r2SCAN run on DyCr2Ge2 in I4/mmm finished: CIE L* = 76, a* = 0.00, colour coordinate b* = 11, chroma C* = 11
r²SCAN+U run on CaW(PO4)2 in C2/m finished: mean atomic spin moment of tungsten including its induced spin density = 2 μB
r2SCAN run on YPS in Pnma finished: real permittivity ε′ at 633 nm = 14, Im(ε) at 633 nm = 4.4
r2SCAN run on ZrRhPdIn in F-43m finished: electronic density of states at the Fermi level N(EF) = 0.65 per eV per atom